Simulation summary

DFT-PBEsol gives Si-XII (remark: doubtful: it includes the strain energy of another functional's geometry) a structural energy difference relative to the Cmcm form of 23.67 meV/atom.